Calculated properties

At the r2SCAN level, N on O's site next to Na on Mg's site in MgO [Fm-3m] (charge +3, C1 symmetry, local vibrational mode: the 3rd highest of 3, mainly a stretch of Mg-N) (remark: its lab check passed, but had no case like this; may lie within the host's longitudinal optical band) shows a harmonic wavenumber ν̃ of 732 1/cm and a harmonic vibrational frequency with the defect's ¹⁴N replaced by ¹⁵N of 728 1/cm.

At the PBEsol ΔSCF on r²SCAN+rVV10 geometries level, a Cl atom (bonded to 3 W of the surface) of reacted MoO2Cl2 (split into ClMoO2 (on W) and Cl (on W)) on pristine tungsten (110) substrate (adsorbed at an areal density of 0.88/nm²) (remark: not checked against measurements; other products may be lower) shows a Cl 2p3/2 binding energy shift relative to Cl bonded to Mo in gas-phase MoO2Cl2 (work function of the adsorbate-free surface added) of -2.04 eV.